According to rev-vdW-DF2, the CH₃CH(CH₃)O adlayer on the Si-terminated TiSi(210) surface (b < c < a) (in-plane cell area 0.97 nm²) (remark: the surface itself rearranges; at best metastable in rev-vdW-DF2; a forced packing, past saturation) has a work function at an adsorbate density of 7.2 nm⁻² of 2.88 eV and a Δq_Bader per adsorbate (mean, negative for electron gain) at 7.2 nm⁻² of -0.68 e.

At the r2SCAN level, a suspended 0.82 nm diameter [100]-oriented nanowire of RhAl (Pm3̄m) (12 atoms per unit cell, composition Al₆Rh₆) (remark: this method missed its lab check on elements' work functions) shows a Φ of 4.23 eV.

At the PBEsol on rescaled r2SCAN geometries level, a freestanding 0.8 nm (100) film of CuAl₂ (I4/mcm) (8-layer slab, Al-terminated on both sides, outermost Al–Al interlayer spacing 1.09 Å before relaxation, ordered F adlayer on the top surface at 3.5 atoms/nm²) (remark: this method missed its lab check on elements' work functions) shows a (Φ_top + Φ_bottom)/2 of 4.98 eV.

According to r2SCAN+rVV10, F/Ru(0001) with 11.9 F atoms nm⁻² adsorbed on the originally clean surface (surface area of 0.76 nm² per cell) (remark: this method missed its lab check on level shifts) has an electron work function of 7.43 eV and a change in surface work function compared with the surface before modification of 2.35 eV.

According to RPBE on rescaled r2SCAN geometries, a free-standing 0.78 nm thick (001) film of MoSi2 (I4/mmm) (6 atomic layers, both faces Si-terminated and cut 1.29 Å above the next Mo layer, with 9.7 O atoms/nm² adsorbed in an ordered layer on the top face) (remark: this method missed its lab check on elements' work functions; partly reconstructed from the ideal cut) has a (Φ_top + Φ_bottom)/2 of 4.71 eV.

According to rev-vdW-DF2, atomic hydrogen adsorbed as a layer on Al/Ni-terminated NiAl(110) (in-plane cell area 0.94 nm²) has a work function at an adsorbate density of 14.9 nm⁻² of 4.64 eV, a Δq_Bader per adsorbate (mean, negative for electron gain) at 14.9 nm⁻² of -0.51 e, a work function at an adsorbate density of 17.0 nm⁻² of 4.65 eV and a Δq_Bader per adsorbate (mean, negative for electron gain) at 17.0 nm⁻² of -0.52 e.

At the rev-vdW-DF2 level, an adlayer of IrCp on Si-terminated IrSi(011) (axes b < a < c) (1.57 nm² cell) shows a work function at an adsorbate density of 2.5 nm⁻² of 3.58 eV, a Δq_Bader per adsorbate (mean, negative for electron gain) at 2.5 nm⁻² of -0.54 e, a work function at an adsorbate density of 3.2 nm⁻² of 3.46 eV, a Δq_Bader per adsorbate (mean, negative for electron gain) at 3.2 nm⁻² of -0.53 e, a work function at an adsorbate density of 3.8 nm⁻² of 3.50 eV and a Δq_Bader per adsorbate (mean, negative for electron gain) at 3.8 nm⁻² of -0.59 e.

At the r2SCAN level, a freestanding 3.07 nm (111) film of CoSi₂ (Fm3̄m) (30-atomic-layer slab, Si-terminated on both sides, unrelaxed spacing of 0.77 Å to the subsurface Co layer) (remark: this method missed its lab check on elements' work functions) shows a Φ of 5.23 eV.

At the r2SCAN+rVV10 level, pseudomorphic Re/Nb(100) (3 ML coverage) shows an electron work function of 4.42 eV, a closest film–substrate contact to Nb, first film layer of 2.76 Å, a q_Bader per atom (first layer) of -0.61 e, an absolute Hirshfeld spin moment per atom of the top layer of 0.00 μ_B and a first moment of the top layer's d-projected DOS relative to EF of -0.95 eV.

At the PBEsol on rescaled r2SCAN geometries level, a freestanding 0.73 nm (111) film of Mo (Im3̄m) (slab of 8 atomic layers, ordered F adlayer (5.8 atoms/nm²) on the top surface) (remark: this method missed its lab check on elements' work functions) shows a (Φ_top + Φ_bottom)/2 of 4.37 eV.

At the rev-vdW-DF2 level, an adlayer of CO on Si-terminated MnP-type RhSi(011) (axes b < a < c) (1.58 nm² cell) (remark: lies above a mixture of thinner and denser layers in rev-vdW-DF2) shows a work function at an adsorbate density of 7.6 nm⁻² of 5.09 eV and a Δq_Bader per adsorbate (mean, negative for electron gain) at 7.6 nm⁻² of -0.26 e.

At the rev-vdW-DF2//r2SCAN+rVV10 level, Cl/Ni(111) with 14.4 Cl atoms nm⁻² adsorbed on the originally clean surface (surface area of 0.62 nm² per cell) (remark: a rebuilt layer, which a real surface needn't reach; its electronic state is in doubt; r2SCAN+rVV10 missed its lab check on level shifts) shows an electron work function of 6.22 eV and a change in surface work function compared with the surface before modification of 0.88 eV.